r2SCAN with HSE06 band edges run on PdSe in P42/mbc, tetragonal, substitutional F on the Se site, Wyckoff position 8g (0.4, 0.9, 0.25), chemical potential limit giving the lowest defect formation energy (remark: further charges may be stable) finished: ΔHf (EF = E_VBM + Eg/2) = 0.22 eV